LDA on r²SCAN+rVV10 geometries gives a vacancy of O at the 180° domain wall on (11-20) in wurtzite ZnO (the armchair inversion boundary, charge 0, one defect per 116 Å² of wall) (remark: not checked against measurements) a binding energy to the wall (positive if they attract) of 0.107 eV and a size of its energy difference between the two domains of 0.000 eV.
HSE06 on r²SCAN+rVV10 geometries gives substitutional Si on the Hf site with a paired O vacancy at the 180° domain boundary on the (010) plane in polar Pca2₁ HfO2 (no sign change of the tetragonal order parameter at the wall, polar sheets in register, charge 0 defect at (x, y, z) = (0, 0, 0) and (0.25, -0.25, 0.25) of the nonpolar parent cell, 3-fold O site, one such defect every 53 Å² of wall) (remark: not checked against measurements; the defect partly reverses its neighbours; the wall slides freely from some places) a binding energy to the wall (positive if they attract) of 0.760 eV.